Calculations on thermal ALD of Ru on Ru(0001) from RuCp2, then NH3, then H2 (doses: 10 Pa for 2 s then 100 Pa for 10 s then 100 Pa for 10 s, with 5 s purges) with a mean-field microkinetic model on optB88-vdW//rev-vdW-DF2 (worse than guessing on published processes) (remark: this model missed its lab check; the model has no sink for the precursor's carbon, so any that stays limits growth; no growth of Ru, with solid C favoured; that may be false, as this functional puts deposition too far uphill) yield a net Ru growth per cycle (100 °C) of 0.00 atoms/nm², a net Ru growth per cycle (200 °C) of 0.00 atoms/nm² and a net Ru growth per cycle (300 °C) of 0.00 atoms/nm².